Task: estimate the r2SCAN result for a single interstitial Pb atom in a-Si$_{3}$N$_{4}$ (charge +1, mean over cells' lowest sites) (remark: this method missed its lab check; a learned potential made the glass; charge or spin leaves the guest in some cells; the guest binds to a flaw of the glass in some cells).
Answer: distance from Pb to its nearest atom 2.42 Å